formula & space group & theory & mean atomic volume [A^3/atom] \\
\hline
tetragonal CaLaMn$_{4}$As$_{4}$ & No. 123 & DFT-HSE06 & 21.6 \\
monoclinic As$_{3}$Te$_{2}$S$_{2}$ & No. 12 & DFT-r2SCAN & 26.7 \\